Calculated properties

Hf2CrCd in P4/mmm / PBEsol+DMFT / largest local d moment surviving at long times in the paramagnet: 0.457 μB / largest equal-time local magnetic moment of any d shell: 1.934 μB / mass enhancement m*/m: 1.213